monoclinic IrCu2Mn3Si6 (C2/m)
functional: r²SCAN
average distance from the Cu site to its 14 nearest neighbors: 2.620 Å

monoclinic Cu2Ti4W2Ta (C2/m)
functional: r²SCAN
average distance from the Cu site to its 14 nearest neighbors: 2.904 Å

CoCuNi4Al8 (P2/m)
functional: r²SCAN
average distance from the Cu site to its 14 nearest neighbors: 2.642 Å

monoclinic Al5Cu2Ru3 (P2/m)
functional: r²SCAN
average distance from the Cu site to its 14 nearest neighbors: 2.755 Å